Ra2Ba2O7 (P4/nmm) was studied in HSE06, where its magnetic moment per atom equals 0.00 μB per atom.
Within r²SCAN, Rh16Sr5O32 (P1) (remark: the magnetic order is undecided) is found to have a magnetic moment per atom of 0.00 μB per atom.
Within r²SCAN, CsBiO2 (C2/c) is found to have a magnetic moment per atom of 0.00 μB per atom.
Within r²SCAN, CuY2PO2 (P63/mmc) is found to have a magnetic moment per atom of 0.00 μB per atom.
HgSCl (P-3m1) was studied in r2SCAN+rVV10, where its magnetic moment per atom equals 0.00 μB per atom.
Sc5Te4Se4 (P1) was studied in r2SCAN+rVV10, where its magnetic moment per atom equals 0.00 μB per atom.
In3Nb6C4 (P63/mmc) was studied in r²SCAN, where its magnetic moment per atom equals 0.00 μB per atom.
Au2Ir2Cr3 (P2/m) was studied in r²SCAN, where its magnetic moment per atom equals 0.00 μB per atom.